Computed values

According to PBEsol+DMFT at 600 K, As2 O6 Pd1 [P-31m] has a proportion of states on the magnetic ions at that gap's poorer edge of 58 %. According to PBEsol+DMFT at 600 K, K1 Na1 Ni2 O4 [C2/m] (double counting: following, kelvin: 600) has a proportion of states on the magnetic ions at that gap's poorer edge of 0.0 %. At the PBEsol+DMFT at 600 K level, Co1 I6 Nb1 [Pc] (double counting: following, kelvin: 600) shows a proportion of states on the magnetic ions at that gap's poorer edge of 1 %. At the PBEsol+DMFT at 600 K level, Cl3 Co1 Tl1 [P6_3/mmc] (double counting: following, kelvin: 600) shows a proportion of states on the magnetic ions at that gap's poorer edge of 91 %. At the PBEsol+DMFT at 600 K level, MgFeMoO4 [Imma] (double counting: following, kelvin: 600) shows a proportion of states on the magnetic ions at that gap's poorer edge of 74 %. At the PBEsol+DMFT at 600 K level, Cl3 Cs2 I2 V1 [Cmmm] (double counting: following, kelvin: 600) shows a proportion of states on the magnetic ions at that gap's poorer edge of 79 %. At the PBEsol+DMFT at 600 K level, Ba2 Mn1 O6 Te1 [Fm-3m] shows a proportion of states on the magnetic ions at that gap's poorer edge of 0.0 %. According to PBEsol+DMFT at 600 K, K1 Ni1 O5 Tb2 [Pnma] (double counting: following, kelvin: 600) (remark: 4f levels left out) has a proportion of states on the magnetic ions at that gap's poorer edge of 43 %. At the PBEsol+DMFT at 600 K level, Cs3V2Cl9 [P-3m1] (double counting: following, kelvin: 600) shows a proportion of states on the magnetic ions at that gap's poorer edge of 81 %. According to PBEsol+DMFT at 600 K, Cl5 Cs2 Mn1 [P4/mmm] (double counting: following, kelvin: 600) has a proportion of states on the magnetic ions at that gap's poorer edge of 44 %. According to PBEsol+DMFT at 600 K, Rb2MnCl5 [Cmcm] (double counting: following, kelvin: 600) has a proportion of states on the magnetic ions at that gap's poorer edge of 47 %. At the PBEsol+DMFT at 600 K level, Br5 Co1 Cs3 [I4/mcm] (double counting: following, kelvin: 600) shows a proportion of states on the magnetic ions at that gap's poorer edge of 73 %.